formula  symmetry  case  functional  remark  result  experiment
SnGe₂SiO₈  Cmmm  -  PBE0  -  computed largest gap near EF 4.489 eV; computed highest occupied to lowest unoccupied eigenvalue gap 4.489 eV  -
BaCuSbSe₃  P1̄  Sn-for-Sb substitution, on 1 of 6 sublattice sites  OFR2  -  computed largest gap near EF 0.719 eV; computed highest occupied to lowest unoccupied eigenvalue gap 0.000 eV  -
Li₂AgInCl₆  R3  -  DD-RSH-CAM  -  computed largest gap near EF 5.537 eV; computed highest occupied to lowest unoccupied eigenvalue gap 5.537 eV  -
cubic barium zirconate  Pm3̄m  Cr-for-Zr substitution, doped with 12.5% chromium  B1WC  -  computed largest gap near EF 2.487 eV; computed highest occupied to lowest unoccupied eigenvalue gap 0.000 eV; cell spin magnetic moment 2 μB; highest spin magnetic moment among all atomic sites 2.129 μB  undoped BaZrO3 (cubic perovskite, Pm-3m): band gap = 5.3 eV
LaZrSbO₆  P312  N-for-O substitution, doped with 16.7% nitrogen  rVV10  doubtful  computed largest gap near EF 1.588 eV  -
In₃Al₄P₆As  Cm  -  DFT-PBEsol  -  computed largest gap near EF 1.387 eV; computed highest occupied to lowest unoccupied eigenvalue gap 1.387 eV  -
SrAcO2I  I4mm  -  DFT-HSE06  -  computed largest gap near EF 4.312 eV; computed highest occupied to lowest unoccupied eigenvalue gap 4.312 eV  -
Rb₄PbBr₆  R3̄c  In-for-Pb substitution, on 1 of 4 sublattice sites  DFT-HSE06  -  computed largest gap near EF 2.031 eV; computed highest occupied to lowest unoccupied eigenvalue gap 0.983 eV; cell spin magnetic moment 1 μB; highest spin magnetic moment among all atomic sites 0.394 μB  -